DFT results

r2SCAN+rVV10 gives tetragonal (P42/nmc) HfO₂:Al with Al at a cation-site fraction of 6.25% and compensating V_O at an O-site fraction of 1.56% (coherent with the (111) plane of the polar phase at -3% biaxial strain, in its own most stable orientation, one SQS supercell (Hf₃₀Al₂O₆₃)) (remark: not checked against measurements; the tetragonal cell is distorted, and is tetragonal only on average) a mean optical permittivity of 4.55.
r²SCAN gives polar orthorhombic (Pca21) HfO2 with Y on 12.5% of the cation sites and compensating vacancies on 3.12% of the O sites (stress-free, one quasi-random Hf28Y4O62 cell) (remark: not checked against measurements) a mean optical permittivity of 4.56.
r2SCAN+rVV10 predicts that P42/nmc ZrO₂ containing 3.12 cation% Ca, compensating O vacancies on 1.56% and further uncompensated O vacancies on 3.12% of the O sites (fully relaxed, single Zr₃₁CaO₆₁ SQS) (remark: not checked against measurements) has a mean optical permittivity of 5.50.
LDA gives the tetragonal polymorph of ZrO₂ (P42/nmc) with 6.25% of its cation sites taken by In and 6.25% by Nb (fully relaxed, single Zr₂₈In₂Nb₂O₆₄ SQS) (remark: not checked against measurements) a mean optical permittivity of 5.63.
LDA predicts that Mg-doped monoclinic ZrO₂ (P21/c) with Mg on 6.25% of cation sites and charge-compensating vacancies on 3.12% of O sites (fully relaxed, single Zr₃₀Mg₂O₆₂ SQS) (remark: not checked against measurements) has a mean optical permittivity of 5.12.
r²SCAN gives Ge-doped tetragonal Hf₀.₅Zr₀.₅O₂ (P42/nmc) with 6.25% of the cation sites substituted (coherent with the (111) plane of the polar phase at -1% biaxial strain, in its own most stable orientation, one SQS supercell (Hf₁₅Zr₁₅Ge₂O₆₄)) (remark: not checked against measurements; the tetragonal cell is distorted, and is tetragonal only on average) a mean optical permittivity of 4.79.
PBEsol gives tetragonal (P42/nmc) ZrO₂:Fe with Fe at a cation-site fraction of 12.5% and compensating V_O at an O-site fraction of 3.12% (fully relaxed, single Zr₂₈Fe₄O₆₂ SQS) (remark: not checked against measurements; the tetragonal cell is distorted, and is tetragonal only on average) a mean optical permittivity of 5.81.
HSE06 gives Sn-doped monoclinic HfO₂ (P21/c) with 18.8% of cation sites substituted (fully relaxed, single Hf₂₆Sn₆O₆₄ SQS) (remark: not checked against measurements) a mean optical permittivity of 4.24.
PBEsol gives P21/c-phase ZrO₂ with 12.5% of the cation sites taken by Nb and 6.25% of the anion sites taken by N (fully relaxed, single Zr₂₈Nb₄O₆₀N₄ SQS) (remark: not checked against measurements) a mean optical permittivity of 5.80.
r2SCAN+rVV10 gives tetragonal (P42/nmc) HfO₂:Y with Y at a cation-site fraction of 6.25% and compensating V_O at an O-site fraction of 1.56% (coherent with the (001) plane of the polar phase at +1% biaxial strain, in its own most stable orientation, one SQS supercell (Hf₃₀Y₂O₆₃)) (remark: not checked against measurements; the tetragonal cell is distorted, and is tetragonal only on average) a mean optical permittivity of 4.58.
HSE06 predicts that monoclinic (P21/c) Hf0.25Zr0.75O2 with Ce on 6.25% of the cation sites (stress-free, one quasi-random Zr23Hf7Ce2O64 cell) (remark: not checked against measurements) has a mean optical permittivity of 4.51.
r²SCAN predicts that Sm-doped monoclinic HfO₂ (P21/c) with Sm on 6.25% of cation sites and charge-compensating vacancies on 1.56% of O sites (fully relaxed, single Hf₃₀Sm₂O₆₃ SQS) (remark: not checked against measurements) has a mean optical permittivity of 4.49.